First-principles data

PET-OMat-S (machine-learned potential) gives Ti4FeCo3 (I4/mmm) (I4/mmm order with 42% unlike pairs) an energy per atom referenced to the P4/mmm atomic arrangement of 2.097 meV atom⁻¹.